First-principles data

Calculations on rutile SnO2 with r²SCAN yield a bulk modulus B0 of 208 GPa. Experimentally, it has a bulk modulus of 212.3 GPa (rutile).
With GGA-PBEsol, we obtain for BiBaSe3 (Imma) a bulk modulus B0 of 45 GPa.
With GGA-PBEsol, we obtain for Ta6Ge2P (P-62m) a bulk modulus B0 of 221 GPa.
Calculations on Zn5STe4 (R3m) with PET-MAD-S 1.6 (machine-learned potential) yield a bulk modulus B0 of 51 GPa.
With SevenNet-0 (machine-learned potential), we obtain for GaZnIr2 (P4/mmm) a bulk modulus B0 of 224 GPa.
Calculations on InCa4 (I4/m) with DFT-LDA yield a bulk modulus B0 of 24 GPa.
With r²SCAN, we obtain for AlNiRuTi (P4mm) a bulk modulus B0 of 200 GPa.
With HSE03, we obtain for Ga5FeLa (P4/mmm) (remark: not the ground state; doubtful) a bulk modulus B0 of 86 GPa.